Simulation summary

Li2AuGa (space group F-43m, no. 216)
functional: DFT-r2SCAN
plasma energy: 7.87 eV
vF,rms: 11.1 ×10⁵ m/s
bulk resistivity × electron mean free path: 8.94 ×10⁻¹⁶ Ω m²

Ca2TiSnSi2O10 (space group P-1)
functional: DFT-r2SCAN
Ti quadrupolar coupling constant CQ (absolute value): 66.1 MHz
highest pure quadrupole resonance frequency of titanium: 14.1 MHz
Vzz at the Sn nucleus: -14.5 ×10²¹ V/m²
Sn quadrupolar asymmetry parameter ηQ: 0.22
Vzz at the Si nucleus: -0.97 ×10²¹ V/m²
Si quadrupolar asymmetry parameter ηQ: 0.66